Calculated properties

PBEsol predicts that a substitutional W impurity at the Ta site in Ni$_{3}$Ta$_{2}$Zn (space group P6$_{3}$/mmc, hexagonal) (1 in 12) has a mean density of states in a window of roughly ±0.4 eV centred on E$_{F}$ of 1.059 states/eV per atom.
vdW-DF-cx predicts that AgAu$_{2}$Sn (space group P4/mmm, tetragonal) has a mean density of states in a window of roughly ±0.4 eV centred on E$_{F}$ of 0.299 states/eV per atom.
PBEsol gives a substitutional P impurity at the C site in dichromium carbide (space group R$\bar{3}$m, rhombohedral) (14.3% P) a mean density of states in a window of roughly ±0.4 eV centred on E$_{F}$ of 0.927 states/eV per atom.
PBEsol gives CoGe$_{2}$ScZr (space group C2/m, monoclinic) a mean density of states in a window of roughly ±0.4 eV centred on E$_{F}$ of 0.617 states/eV per atom.
MGGAC predicts that IrNb (space group P4/mmm, tetragonal) has a mean density of states in a window of roughly ±0.4 eV centred on E$_{F}$ of 0.823 states/eV per atom.
r2SCAN predicts that AsCaMn$_{2}$N (space group Cmcm, orthorhombic) has a largest atomic spin magnetic moment of 3.309 Bohr magnetons.
LDA predicts that a (101)-oriented digallium pentatelluride surface (space group I4/m, tetragonal) (20.6 Å film) has an electron affinity χ of 4.5 eV.
SevenNet-0 (machine-learned potential) predicts that a substitutional Cu impurity at the Pt site in NbPtSi (space group Pnma, orthorhombic) (1 in 8) has a substitution energy of 1.1 eV.
EV93 gives AlGa$_{3}$Mg$_{2}$O$_{8}$ (space group Cm, monoclinic) a conduction-band effective mass of 0.31 m_0.
optB86b-vdW gives a neutral vanadium vacancy defect in Ir$_{7}$V (space group Fm$\bar{3}$m, cubic) (32-atom cell) a mean density of states in a window of roughly ±0.4 eV centred on E$_{F}$ of 0.872 states/eV per atom.
TM gives Hf substituting for Sc in Cs2ScCl5 (space group P4/mmm) (1 in 4) a total spin moment per cell of 1 Bohr magnetons and a largest atomic spin magnetic moment of 0.350 Bohr magnetons.
HSE06 predicts that a (110)-oriented Al$_{5}$CoNi$_{2}$Ru$_{2}$ surface (space group P4/mmm, tetragonal) (8.3 Å film) has a mean density of states in a window of roughly ±0.2 eV centred on E$_{F}$ of 0.269 states/eV per atom, a spin polarisation in the vicinity of the Fermi level of 0.99 % and a largest atomic spin magnetic moment of 1.591 Bohr magnetons.
PBEsol gives a substitutional In impurity at the Zn site in AlCaGaZn$_{2}$ (space group I$\bar{4}$m2, tetragonal) (1 in 10) a mean density of states in a window of roughly ±0.4 eV centred on E$_{F}$ of 0.322 states/eV per atom.
PBEsol gives the (111) surface of CoPt3 (space group Pm-3m) (4.4 Å film) a mean density of states in a window of roughly ±0.2 eV centred on E$_{F}$ of 1.427 states/eV per atom, a spin polarisation in the vicinity of the Fermi level of -44.11 % and a largest atomic spin magnetic moment of 2.118 Bohr magnetons.
LDA predicts that VFeSb (space group P63/mmc) (remark: doubtful) has a largest atomic spin magnetic moment of 0.020 Bohr magnetons.
HSE06 predicts that a neutral Ta vacancy defect (next to 3 Mo and 11 Ta) in MoTa$_{7}$ (space group R$\bar{3}$m, rhombohedral) (32-atom cell, Mo-rich) (remark: doubtful: it includes the strain energy of another functional's geometry) has a ΔE$_{f}$ of 4.3 eV.